{"formula": "In2GaB7N10", "sg": "P1", "xc": "PBEsol", "remark": "doubtful: it relaxed to a cell whose proportions differ from the given one's by over 8%", "mean electron effective mass [electron masses]": 0.72}
{"formula": "vacancy-ordered double perovskite cesium tellurium bromide", "case": "I at the Br position, on 1 of 24 sublattice sites", "xc": "PBEsol+D3", "substitution energy [eV]": 0.37}
{"formula": "tin bismuth telluride (Sn4BiTe5)", "sg": "I4/m", "case": "(110) surface plane, film 14.1 angstroms in thickness", "xc": "BEEF-vdW", "work function [eV]": 3.94}
{"formula": "YNiIn", "sg": "P-62m", "xc": "r2SCAN+rVV10", "volume [Å³ per atom]": 19.8}